First-principles data

HSE06+D3(BJ) gives NbTaO₂Br₄I₂ in Cm, monoclinic (+0.8% strain applied along the [001] axis) a calculated band-gap energy of 1.75 eV. HSE06 hybrid DFT predicts that Heusler AlRh₂Hf has a calculated band-gap energy of 0.00 eV. PET-OMat-S (machine-learned potential) predicts that V₅NbN₃ in Cm, monoclinic has a shear sound speed (polycrystalline) of 4.131 km/s and a θ_D from elastic constants of 615.8 K. r2SCAN meta-GGA gives NbNi2Si2 in Fmmm an electronic DOS in a window of about ±0.4 eV centered on the Fermi energy of 0.542 states/eV per atom. GGA-PBEsol gives Co₂Dy₂Mg in Immm, orthorhombic (at 1.5 GPa) an atomic volume of 18.2 A^3/atom. OFR2 predicts that Al₅Ag in P3̄m1, trigonal has an atomic volume of 16.0 A^3/atom. vdW-DF-cx predicts that TaHf₂C₃ in I4/mmm, tetragonal has a calculated band-gap energy of 0.00 eV. AM05 predicts that CaSr₃SO₃ in Amm2, orthorhombic (remark: doubtful: the cell and its end members may not have kept one structure) has a mixing energy relative to Sr₃CaO₄ and Sr₃CaS₄ in the Cmmm structure of 111.7 meV/atom.